PBEsol predicts that Hf7NbN8 (C2/m) has a crystal density of 13.39 g/cc, an average nearest-neighbour interatomic distance of 2.223 Å, a lattice constant a of 10.02 Å, a lattice parameter b of 4.487 Å, a cell parameter along the c axis of 8.971 Å and an angle between the a and c axes of the conventional cell of 116.7 degrees.